Calculated properties

Formula & Symmetry & Theory & Softest optical mode frequency at q = 0 (negative if unstable) [cm^-1] & Phonon-limited in-plane resistivity ρab at 300 K [uOhm cm] & Phonon-limited resistivity along the c axis at 300 K [uOhm cm] & e-ph coupling constant & Electron MFP at 300 K [nm] \\
\hline
NiRuCa2Ge2 & #115 & GGA-PBEsol & 126.7 & 36.16 & 32.77 & 0.342 & 5.385 \\